First-principles data

DFT (r2SCAN) predicts that an O atom (bonded to 3 In; 3.03 Å from the defect) at an O vacancy holding one H (charge +1; as H on metal; the missing O was bonded to 3 In; nearest metals In at 2.3 Å, In at 2.7 Å, In at 2.8 Å, In at 2.8 Å and In at 3.6 Å) in glassy In₂O₃ (remark: not checked against measurements; a learned potential made the glass; without the cell's charged background, about 0.2 eV higher per unit of positive charge; with the core hole its sign may differ) has an initial-state ΔBE(O 1s) vs. the O mean in the defect-free film of 0.28 eV and an initial-state ΔBE(O 1s) vs. the same atom without the defect of 0.23 eV.
DFT (r2SCAN) predicts that an O atom (bonded to 4 In; 3.37 Å from the defect) at an O vacancy (charge +2; the missing O was bonded to 3 In; nearest metals In at 2.1 Å, In at 2.3 Å, In at 2.5 Å, In at 2.9 Å and In at 3.4 Å) in amorphous oxide with a metal composition of In:Ga:Zn = 10:1:1 (remark: not checked against measurements; a learned potential made the glass; without the cell's charged background, about 0.2 eV higher per unit of positive charge; with the core hole its sign may differ) has an initial-state ΔBE(O 1s) vs. the O mean in the defect-free film of -0.13 eV and an initial-state ΔBE(O 1s) vs. the same atom without the defect of 0.09 eV.